[RPBE at r²SCAN's lattice] 4H-silicon carbide, complex formed by magnesium at the silicon position and vanadium at the silicon position, 4H, q = -2, C1 defect symmetry: ⟨d(Mg–C)⟩ over 4 C neighbors of the defect Mg = 2.086 Å